formula	symmetry	method	remark	energy of mixing ΔE_mix (reference states: MgPtSb and MgAgSb, both in space group F-43m) [meV atom⁻¹]
Mg4Ag3PtSb4	P-43m	HSE	doubtful: it includes the strain energy of another functional's geometry	-8.556